NbFeSb half-Heusler by r²SCAN, Reuss's bound at 300 K → bulk modulus B 174 GPa
Sr2Bi2O5 (strontium bismuth oxide) (space group #62) by HSE06 → theoretical direct band gap 3.33 eV
Cd4P2I3 (space group Pbca) by PBEsol → E_f -0.33 eV per atom
full-Heusler Pd2HfGa by PBE → V/N 16.6 A^3/atom